{"compound": "orthorhombic ordered Ba0.5Sr0.5CuGe3", "space_group": "#38", "method": "DFT-r2SCAN", "Ba–neighbour distance averaged over the 18 closest atoms [angstrom]": 3.457}
{"compound": "tetragonal La2FeAlO6", "space_group": "#87", "system": "neutral point defect Va_Fe, 40-site supercell", "method": "DFT-HSE06", "remark": "not the ground state; doubtful: the run may have ended in a false, metastable or unconverged electronic or spin state", "calculated maximum gap around the Fermi energy [eV]": 2.345, "calculated gap between the highest occupied and lowest unoccupied levels [eV]": 2.345, "M_tot per cell [μ_B]": 6, "maximum local spin moment [μ_B]": 2.000}
{"compound": "monoclinic CaYO2Cl", "space_group": "#12", "system": "(010) surface, film thickness 3.9 Å", "method": "DFT-r2SCAN", "γ_surf [J/m2]": 0.79}
{"compound": "MnS5F", "space_group": "P1", "system": "sheet, 2 layers", "method": "DFT-HSE06", "calculated band-gap energy [eV]": 0.00}
{"compound": "monoclinic Ge6S3Se2Te", "space_group": "#8", "method": "DFT-HSE06", "calculated maximum gap around the Fermi energy [eV]": 0.614, "calculated gap between the highest occupied and lowest unoccupied levels [eV]": 0.614}
{"compound": "trigonal RbLiPbCl6", "space_group": "#149", "system": "(11-20) surface, film thickness 6.6 Å", "method": "DFT (LDA)", "remark": "doubtful: it includes the strain energy of another functional's geometry", "γ_surf [J/m2]": 0.20}
{"compound": "Al2BAs3", "space_group": "Imm2", "system": "(010) surface, 5.7 Å film", "method": "optPBE-vdW", "γ_surf [J/m2]": 1.10}
{"compound": "InGa3Se3S", "system": "neutral Se vacancy (next to 1 Ga and 2 In) in a sheet, 32-atom cell", "method": "HSEsol", "calculated maximum gap around the Fermi energy [eV]": 1.847, "calculated gap between the highest occupied and lowest unoccupied levels [eV]": 1.847}